First-principles data

| Crystal | Space group | Case | Method | Remark | Result |
|---|---|---|---|---|---|
| orthorhombic Zn5SSe3Te | No. 44 | (001)-plane biaxial strain: +0.8% | GGA-PBE | doubtful | static dielectric constant 11.2 |
| tetragonal LiSi2 | No. 140 | - | r²SCAN | - | computed band gap 0.00 eV |
| InAl3O6 | Cm | - | r²SCAN | doubtful: it includes the strain energy of another functional's geometry | formation energy -2.75 eV per atom |
| rhombohedral CuCoSi2As2 | No. 160 | - | AM05 | - | density of states within about 0.2 eV of the Fermi level 0.555 states/eV per atom |